DFT results

TlCu3Te3 (R-3) by r²SCAN -> net magnetic moment μ 0.00 μ_B/atom
Sr3NiPtO6 (R-3c, rhombohedral) by r²SCAN -> net magnetic moment μ 0.00 μ_B/atom
PrCo4B (P6/mmm, hexagonal) by r²SCAN (remark: 4f moments left out; the magnetic order is undecided) -> net magnetic moment μ 0.73 μ_B/atom [experimental value: saturation moment per atom 0.85 μB (CeCo4B type)]
Ta3Rh (Pm-3n) by PBEsol -> net magnetic moment μ 0.00 μ_B/atom
InSb3Se6 (P2_1/m, monoclinic) by r2SCAN+rVV10 -> net magnetic moment μ 0.00 μ_B/atom
Sc4GeN3 (P6_3/mmc, hexagonal) by r2SCAN+rVV10 -> net magnetic moment μ 0.00 μ_B/atom
Mn2Ge (P63/mmc) by r²SCAN -> net magnetic moment μ 0.00 μ_B/atom
KAs (P2_12_12_1, orthorhombic) by r²SCAN -> net magnetic moment μ 0.00 μ_B/atom
RuRh36Sn23 (R3, rhombohedral) by r²SCAN -> net magnetic moment μ 0.06 μ_B/atom
ZrPt8 (I4/mmm, tetragonal) by r²SCAN -> net magnetic moment μ 0.00 μ_B/atom
SrRh6B4 (P6/mmm, hexagonal) by r²SCAN -> net magnetic moment μ 0.00 μ_B/atom
ErPd5Si (P4/mmm, tetragonal) by r²SCAN (remark: 4f moments left out) -> net magnetic moment μ 0.00 μ_B/atom
Na2SnBi (Pbcm) by r2SCAN+rVV10 -> net magnetic moment μ 0.00 μ_B/atom
BaMg2Ag9 (I4_1/amd, tetragonal) by r²SCAN -> net magnetic moment μ 0.00 μ_B/atom
RbFe2P2 (I4/mmm, tetragonal) by revTPSS (remark: the magnetic order is undecided) -> net magnetic moment μ 0.24 μ_B/atom
ScInTe3 (Cmc2_1, orthorhombic) by r²SCAN -> net magnetic moment μ 0.00 μ_B/atom
Mg2CrN3 (Cmc2_1, orthorhombic) by r2SCAN+rVV10 -> net magnetic moment μ 0.17 μ_B/atom
LiMgPd2Al2 (Pmc2_1, orthorhombic) by r²SCAN -> net magnetic moment μ 0.00 μ_B/atom
RhGe32Si31 (P-43m, cubic) by r²SCAN -> net magnetic moment μ 0.00 μ_B/atom
Na2CdSnS4 (I-4, tetragonal) by r2SCAN+rVV10 -> net magnetic moment μ 0.00 μ_B/atom
Ti4C3N (R-3m) by r²SCAN -> net magnetic moment μ 0.00 μ_B/atom
Sc15C19 (P4/mnc, tetragonal) by r²SCAN -> net magnetic moment μ 0.00 μ_B/atom
Pd3Se4 (Cmcm) by r²SCAN -> net magnetic moment μ 0.00 μ_B/atom
PrIrI (P-3m1, trigonal) by r2SCAN+D4 (remark: 4f moments left out) -> net magnetic moment μ 0.00 μ_B/atom